First-principles data

| Crystal | Symmetry | Case | Theory | Remark | Result |
|---|---|---|---|---|---|
| (C$_2$F$_4$)$_5$(C$_2$IF$_3$) | No. 1 | - | rev-vdW-DF2 | - | calculated band-gap energy 3.54 eV |
| Lu7ThV8O24 | Pm | - | r2SCAN | - | E$_{form}$ -3.27 eV per atom |
| Ti$_4$C$_3$N | No. 12 | - | r2SCAN | - | mean atomic volume 10.0 Å³ per atom |
| NaMgH3 | Pnma | - | r2SCAN | - | donor level depth E$_C$ − E$_D$ (hydrogenic model) 73.77 meV; effective donor Bohr radius a$_D$ 8.7 Å; total (electronic + ionic) dielectric constant ε$_0$ for screening of a point charge 11.2 |
| Ba$_2$TaAs$_3$ | No. 62 | temperature: 300, carriers: electrons, doping: 19 | phonons at Γ and the response to a field (r2SCAN+rVV10) | - | static dielectric constant used in AMSET 14.7; effective polar phonon frequency in energy units 20 meV |
| RaGe2O5 | P-1 | - | HSE06 | - | calculated smallest direct gap 4.65 eV; calculated fundamental gap including spin–orbit effects 4.53 eV; density ρ 6.61 g/cm³; energy relative to competing phases 95 meV/atom |
| Rb$_3$Ti$_8$N$_{12}$ | No. 164 | - | r2SCAN | - | E$_{form}$ -1.37 eV per atom |
| BiMg$_2$VO$_6$ | No. 63 | - | HSE06 | - | calculated smallest direct gap 4.68 eV; calculated fundamental gap including spin–orbit effects 4.35 eV |
| Mg$_6$Zn$_5$Ga$_2$Sb$_2$O$_{18}$F$_2$(101) surface | No. 82 | - | r2SCAN | may be polar | surface energy per unit area 1.61 J m-2 |
| NbB$_2$(001) surface | No. 12 | - | r2SCAN | - | surface energy per unit area 1.41 J m-2 |
| Ba$_3$Al$_2$As$_4$ | No. 62 | - | r2SCAN+rVV10 | - | net magnetic moment μ 0.00 Bohr magnetons per atom |
| NaScZr$_2$S$_6$ | No. 162 | - | r2SCAN+rVV10 | - | calculated smallest direct gap 2.12 eV |
| GeAs | C2/c | In on Ge's site | the study of a defect (r2SCAN+rVV10, against HSE06's band edges) | - | E$_{form}$ (mid-gap Fermi level, growth conditions favoring the defect) 0.59 eV |
| ZnGa2GeN4 | I-42m | - | HSE06 | - | net magnetic moment μ 0.00 Bohr magnetons per atom |
| CaNdAlO$_4$ | No. 65 | - | HSE06 | 4f moments left out | net magnetic moment μ 0.00 Bohr magnetons per atom |
| ZrTaIr$_2$SnSb | No. 115 | - | r2SCAN | - | net magnetic moment μ 0.00 Bohr magnetons per atom |
| Mg$_3$SiTe | No. 166 | - | an optimally tuned hybrid (PBE-based, with a spin-orbit correction) | - | calculated difference between the minimum direct gap and the fundamental gap with the optimally tuned hybrid functional 0.84 eV |
| BaLa2O4 | P1 | - | r2SCAN | - | self-trapping energy E$_{ST}$ of a hole 0.78 eV; self-trapped hole (STH) level above E$_v$ 1.65 eV |
| Sr$_8$Al$_{12}$SbO$_{24}$I | No. 215 | - | DD-r2SCANH with spin-orbit coupling | - | calculated band-gap energy 3.37 eV |
| FeGaO3 | R-3 | (0001) surface | r2SCAN | - | VBM depth below vacuum 5.69 eV |
| CaBi$_4$O$_9$ | No. 13 | - | r2SCAN | - | density ρ 8.23 g/cm³; energy relative to competing phases 26 meV/atom; cohesive energy (E$_{coh}$) 4.04 eV per atom |
| ZrSn$_2$ | No. 70 | - | r2SCAN | - | density ρ 7.98 g/cm³; energy relative to competing phases -45 meV/atom; cohesive energy (E$_{coh}$) 4.51 eV per atom; DOS at E$_F$ 0.34 per eV per atom |
| MoPt2 | Immm | - | r2SCAN | - | shear modulus μ 146 GPa; E-modulus 375 GPa |
| Co5Si3 | Pbam | - | r2SCAN | - | net magnetic moment μ 0.00 Bohr magnetons per atom |